First-principles data

Formula	Space group	Functional	Volume [A^3/atom]
WSSe	R3m	SevenNet-l3i5+D3(BJ) (machine-learned potential)	18.2